Calculated properties

| Compound | Space group | Case | Theory | Remark | Result |
|---|---|---|---|---|---|
| monoclinic Ag2SiTe3 | Cc | - | r2SCAN and r2SCAN+rVV10 | signs depend on the cell's orientation | r51 Pockels coefficient -6.06 pm/V; r33 Pockels coefficient 1.10 pm/V; r31 Pockels coefficient -0.92 pm/V; r53 Pockels coefficient 0.71 pm/V |
| Ba2MnSi2O7 | P-421m | at 600 K | r2SCAN+U | - | frequency below which phonons contribute 50% of κL 42 cm-1; frequency below which phonons contribute 90% of κL 222 cm-1 |
| orthorhombic cadmium beryllium oxide Cd3BeO4 | Pmn21 | - | r2SCAN meta-GGA | - | highest polar longitudinal optical phonon frequency 763 cm-1 |
| trigonal dihafnium nitride | P-3m1 | - | r2SCAN meta-GGA | - | resistivity temperature coefficient α at 300 K 0.39 % per K; ρ(77 K) 5.9 μΩ cm; lowest 8 nm nanowire resistivity among the three axes at 300 K 48 μΩ cm; current-weighted MFP at 300 K 3.3 nm; transport relaxation time τtr (Drude model, 300 K) 6.8 fs; κel at 300 K from the Wiedemann–Franz relation 18 W/mK |
| Ga4SiO8 | C2/m | electrons | r2SCAN + SOC | - | thermopower S with 1e+18 carriers/cm³ at 600 K -438 μV/K; thermopower S with 1e+19 carriers/cm³ at 600 K -245 μV/K; thermopower S with 1e+20 carriers/cm³ at 600 K -88 μV/K |
| tetragonal holmium oxychloride | P4/nmm | holes | r2SCAN + SOC | - | maximum power factor per unit relaxation time (PF/τ) at 300 K 20 ×10¹⁰ W/(m K² s); maximum power factor per unit relaxation time (PF/τ) at 600 K 50 ×10¹⁰ W/(m K² s); maximum power factor per unit relaxation time (PF/τ) at 900 K 68 ×10¹⁰ W/(m K² s) |
| CaCu(AsO4)(OH) | P212121 | at 300 K | r2SCAN meta-GGA | - | upper cut-off frequency enclosing 50% of the integrated spectral thermal conductivity κ(ω) for 100 nm grains 67 cm-1; upper cut-off frequency enclosing 90% of the integrated spectral thermal conductivity κ(ω) for 100 nm grains 152 cm-1 |
| orthorhombic cesium lithium lead oxide Cs2Li14Pb3O14 | Immm | holes | r2SCAN + SOC | - | thermopower S with 1e+18 carriers/cm³ at 300 K 708 μV/K; thermopower S with 1e+19 carriers/cm³ at 300 K 510 μV/K; thermopower S with 1e+20 carriers/cm³ at 300 K 313 μV/K; thermopower S with 1e+21 carriers/cm³ at 300 K 132 μV/K |
| cubic gold aluminum sulfide AuAl5S8 | F-43m | - | r2SCAN meta-GGA | - | average phonon frequency of the Au atoms 62 cm-1; average phonon frequency of the Al atoms 283 cm-1; average phonon frequency of the S atoms 276 cm-1 |
| trigonal indium tellurate | P321 | electrons | HSE06 + SOC | - | thermopower S with 1e+18 carriers/cm³ at 300 K -317 μV/K; thermopower S with 1e+19 carriers/cm³ at 300 K -138 μV/K; thermopower S with 1e+20 carriers/cm³ at 300 K -36 μV/K |
| BaSr2CoO5 | I4/mcm | - | r2SCAN+U and HSE06 | - | highest polar longitudinal optical phonon frequency 746 cm-1 |
| cubic barium holmium niobate | Fm-3m | holes | r2SCAN + SOC | - | thermopower S with 1e+18 carriers/cm³ at 300 K 750 μV/K; thermopower S with 1e+19 carriers/cm³ at 300 K 552 μV/K; thermopower S with 1e+20 carriers/cm³ at 300 K 355 μV/K; thermopower S with 1e+21 carriers/cm³ at 300 K 168 μV/K |